Calculated properties

monoclinic InLa8Mg2 [C2/m], (001) surface plane, 22.8 Å thick film | r²SCAN | surface energy: 0.92 J/m²
tetragonal Ir3VTi4 [I4/mmm], (100) surface plane, 6.5 Å thick film | PET-OMat-S (machine-learned potential) | surface energy: 2.05 J/m²
orthorhombic RhSr2BaO5 [Immm], (010) surface plane, 11.9 Å thick film | r2SCAN+D3(BJ)-ATM | surface energy: 1.57 J/m²
tetragonal Ga3NiBa [I4mm], (100) surface plane, 6.6 Å thick film | HSE (remark: doubtful: it includes the strain energy of another functional's geometry) | surface energy: 0.79 J/m²
tetragonal CdAgCsTe2 [I-4m2], (100) surface plane, 4.6 Å thick film | PET-OMAD-S (machine-learned potential) | surface energy: 0.27 J/m²
orthorhombic HfInAgS3 [Cmcm], (110) surface plane, 7.0 Å thick film | r²SCAN | surface energy: 0.53 J/m²
orthorhombic RuSr2KO5 [Immm], (010) surface plane, 9.1 Å thick film | r²SCAN (remark: not the ground state) | surface energy: 1.08 J/m²
monoclinic GaPtLa2 [P2_1/m], (010) surface plane, 10.8 Å thick film | GGA-PBEsol | surface energy: 0.99 J/m²
tetragonal Al4InRh5 [P4/mmm], (101) surface plane, 8.7 Å thick film | LDA (remark: doubtful: it includes the strain energy of another functional's geometry) | surface energy: 2.81 J/m²
tetragonal In2AuNi2 [P4/mbm], (100) surface plane, 10.3 Å thick film | HSE (remark: doubtful: it includes the strain energy of another functional's geometry) | surface energy: 1.40 J/m²
tetragonal RhIrW2 [P4/mmm], (110) surface plane, 7.7 Å thick film | HSE (remark: doubtful: it includes the strain energy of another functional's geometry) | surface energy: 3.66 J/m²
ZrNiSi2 [Cmcm], (001) surface, 5.7 Å film | r²SCAN | surface energy: 1.67 J/m²
InGaAl2O6 [C2/c], (001) surface, 10.4 Å film | r2SCAN+D3(BJ)-ATM | surface energy: 1.27 J/m²
RbAgHgSe2 [C2/m], (010) surface, 8.8 Å film | LDA (remark: doubtful: it includes the strain energy of another functional's geometry) | surface energy: 0.41 J/m²
rhombohedral InZr2N [R-3m], (11-20) surface plane, 6.5 Å thick film | r2SCAN+SOC (remark: doubtful: it includes the strain energy of another functional's geometry) | surface energy: 1.68 J/m²
Y2IrSi2 [P4/mbm], (100) surface, 9.7 Å film | GGA-PBEsol | surface energy: 1.68 J/m²
cubic rhenium ditelluride (ReTe2) [Pa-3], (001) surface plane, 6.5 Å thick film | PET-OMat-S (machine-learned potential) | surface energy: 0.11 J/m²
Ga2BAs3 [I-4m2], (100) surface, 3.8 Å film | r²SCAN | surface energy: 0.57 J/m²
rhombohedral CuRu3Ta2Ti2 [R3m], (11-20) surface plane, 8.7 Å thick film | MACE-MPA-0 (machine-learned potential) | surface energy: 1.94 J/m²
monoclinic GaInAuCa [C2/m], (100) surface plane, 10.4 Å thick film | r²SCAN | surface energy: 0.77 J/m²
orthorhombic Sc3SeS2 [Immm], (100) surface plane, 3.7 Å thick film | LDA (remark: doubtful: it includes the strain energy of another functional's geometry) | surface energy: 1.22 J/m²
tetragonal CuAuZr [I4mm], (100) surface plane, 6.8 Å thick film | GGA-PBEsol | surface energy: 2.04 J/m²
hexagonal PdBaP [P6_3/mmc], (11-20) surface plane, 4.2 Å thick film | HISS+SOC (remark: doubtful: it includes the strain energy of another functional's geometry) | surface energy: 0.77 J/m²
monoclinic Zn6S5Se [C2], (100) surface plane, 17.2 Å thick film | HSE12 (remark: doubtful: it includes the strain energy of another functional's geometry) | surface energy: 0.49 J/m²
Cs2CuMnCl6 [I4/mmm], (100) surface, 10.8 Å film | r²SCAN | surface energy: 0.18 J/m²
tetragonal PdRuSc2 [P4/mmm], (110) surface plane, 9.1 Å thick film | rev-vdW-DF2 (remark: doubtful: it includes the strain energy of another functional's geometry) | surface energy: 1.90 J/m²
Ca2BiAs [P4/mmm], (110) surface, 10.0 Å film | r²SCAN | surface energy: 0.57 J/m²
rhombohedral SnPd4Sc2Mg [R-3m], (11-20) surface plane, 6.8 Å thick film | PET-MAD-S 1.6 (machine-learned potential) | surface energy: 1.24 J/m²
orthorhombic Pt2WGe3 [Pmc2_1], (110) surface plane, 10.1 Å thick film | HSE (remark: doubtful: it includes the strain energy of another functional's geometry) | surface energy: 1.68 J/m²
WN2 [P6422], (10-11) surface, 15.8 Å film | GGA-PBEsol | surface energy: 1.66 J/m²
RuRh3 [I4/mmm], (100) surface, 3.8 Å film | r2SCAN+rVV10 (remark: doubtful: it includes the strain energy of another functional's geometry) | surface energy: 3.05 J/m²
orthorhombic Al6Fe5 [Immm], (001) surface plane, 11.8 Å thick film | GGA-PBEsol | surface energy: 2.15 J/m²